DFT results

When Mg2Ti3O8 (P63mc) is calculated with DFT-r2SCAN, the electronic permittivity by r2SCAN is 4.59.